First-principles data

- Pd7Cu2 (space group P-31m), neutral Pd vacancy (next to 6 Cu and 6 Pd), 27-atom cell, Pd-rich: r2SCAN defect formation enthalpy ΔH_f 1.4 eV
- MoPd2Ge3 (space group Pmc21), neutral Mo-on-Ge antisite (next to 2 Ge, 1 Mo and 5 Pd), 24-atom cell, from the pure elements: PBEsol defect formation enthalpy ΔH_f 2.9 eV
- Zn₄SnGeO₈ (space group C2/m), V_O⁰ (next to 1 Ge and 3 Zn), 28-atom cell, μ_i = μ_i(pure element): LDA (remark: doubtful: it includes the strain energy of another functional's geometry) defect formation enthalpy ΔH_f 4.5 eV
- BaAu₂GaAl (space group I4̄m2), Al_Ba⁰, 25-atom cell, μ_i = μ_i(pure element): HSE06 (remark: doubtful: it includes the strain energy of another functional's geometry) defect formation enthalpy ΔH_f 2.7 eV
- BaCu2GaSe4 (space group I-42m), neutral Ga-on-Se antisite, 32-atom cell, from the pure elements: r2SCAN+D3(BJ)-ATM defect formation enthalpy ΔH_f 1.9 eV
- BaSn₂Te₃ (space group Pmc2₁), Sn_Te⁰ (next to 2 Ba and 4 Sn), 24-atom cell, μ_i = μ_i(pure element): MACE-MPA-0 (machine-learned potential) defect formation enthalpy ΔH_f 1.4 eV
- Zr₂TiSe₆ (space group P3̄m1), Hᵢ⁰, 36-atom cell, μ_i = μ_i(pure element): LDA (remark: doubtful: it includes the strain energy of another functional's geometry) defect formation enthalpy ΔH_f 1.9 eV
- GaGeSb (space group R3̄m), Hᵢ⁰, 24-atom cell, μ_i = μ_i(pure element): r2SCAN defect formation enthalpy ΔH_f 1.2 eV
- Ag₂HgGeS₂Se₂ (space group C2), S_Se⁰, 32-atom cell, μ_i = μ_i(pure element): LDA (remark: doubtful: it includes the strain energy of another functional's geometry) defect formation enthalpy ΔH_f -0.1 eV
- strontium orthogermanate (space group I4/mmm), V_O⁰ (next to 2 Ge), 35-atom cell, μ_i = μ_i(pure element): HSE06 defect formation enthalpy ΔH_f 4.9 eV
- ZrTiSnS₆, Zr_Sn⁰ in a sheet, 36-atom cell, μ_i = μ_i(pure element): vdW-DF3-opt1 (remark: doubtful: it includes the strain energy of another functional's geometry) defect formation enthalpy ΔH_f -4.0 eV
- Ca₂RuIr₃Si₄ (space group P4̄m2), Ruᵢ⁰, 40-atom cell, μ_i = μ_i(pure element): LDA (remark: doubtful: it includes the strain energy of another functional's geometry) defect formation enthalpy ΔH_f 2.6 eV